First-principles data

Formula; Method; Shortest bond from adsorbate C to surface Ru [Å]; Longest C-C bond length within the adsorbate [Å]; C-H bond length within the adsorbate [Å]; C-O bond length within the adsorbate [Å]
CCHC(C)CO adsorbed on Ru(10-11); rev-vdW-DF2; 2.08; 1.52; 1.09; 1.21